Computed values

Task: estimate the DFT-PBEsol result for FeScBa₂O₆ (#225) (remark: not the ground state).
Answer: largest spin moment on one atom 2.180 μB

Task: estimate the DFT-r2SCAN result for Ga₅InPAs₅ (#3).
Answer: calculated widest gap near the Fermi level 0.900 eV and calculated gap between filled and empty levels 0.900 eV

Q: What does HISS give for a Ba_La center in Al₄Sc₅La (#123) (site fraction 1/4)?
A: The density of states within about 0.4 eV of the Fermi level is 0.448 states/eV per atom.

Task: estimate the vdW-DF2 result for the (100) surface of SnCdK₂S₄ (#82) (10.9 Å slab).
Answer: calculated smallest direct gap 1.727 eV